Simulation summary

Task: estimate the DFT-PBEsol result for orthorhombic Sr-Ni-In compound SrNiIn (Pnma, orthorhombic).
Answer: ΔE_f -0.25 eV/atom

Task: estimate the DFT-HSE06 result for orthorhombic Bi₂P₂TeS (Pmn2₁, orthorhombic) (remark: doubtful: it includes the strain energy of another functional's geometry).
Answer: ΔE_f 0.05 eV/atom

Q: What does r2SCAN+D3(BJ) give for monoclinic W₃Se₅Te (Cm, monoclinic)?
A: The ΔE_f is -0.51 eV/atom.

Q: What does optPBE-vdW give for monoclinic Ta₄Pt₄Si₃Ge (Pm, monoclinic) (remark: doubtful: it includes the strain energy of another functional's geometry)?
A: The ΔE_f is -0.55 eV/atom.